Computed values

We ran GGA-PBEsol on LaLuY2O6 (Pm) (+0.5% [100] uniaxial strain) and found that its V/N is 13.8 Å3/atom.